Calculated properties

Calculations on a Ga atom (bonded to 4 O; 3.82 Å from the defect) at an O vacancy holding two H (charge 0; as two H on metals; the missing O was bonded to 3 Ga; nearest metals Ga at 1.7 Å, Ga at 1.9 Å, Ga at 2.3 Å, Ga at 3.3 Å and Ga at 3.4 Å) in non-crystalline Ga-Zn oxide of metal composition Ga:Zn = 5:1 with HSE06 on r2SCAN geometries (remark: such values missed their lab check; a learned potential made the glass) yield a quadrupole coupling C_Q of ⁷¹Ga of 15.1 MHz.
Calculations on a Ga atom (bonded to 4 O; 3.78 Å from the defect) at an O vacancy (charge 0; the missing O was bonded to 1 In and 2 Ga; nearest metals Ga at 1.5 Å, In at 1.8 Å, Ga at 2.3 Å, Ga at 3.2 Å and Ga at 3.4 Å) in amorphous In-Ga oxide (In:Ga = 1:5) with HSE06 on r2SCAN geometries (remark: such values missed their lab check; a learned potential made the glass) yield a quadrupole coupling C_Q of ⁷¹Ga of -22.0 MHz.
Calculations on a Ga atom (bonded to 5 O; 3.58 Å from the defect) at an O vacancy (charge +2; the missing O was bonded to 3 Ga; nearest metals Ga at 1.9 Å, Ga at 1.9 Å, Ga at 2.0 Å, Ga at 3.1 Å and Ga at 3.2 Å) in amorphous form of Ga2O3 with LAK on r2SCAN geometries (remark: such values missed their lab check; a learned potential made the glass) yield a quadrupole coupling C_Q of ⁷¹Ga of -17.1 MHz.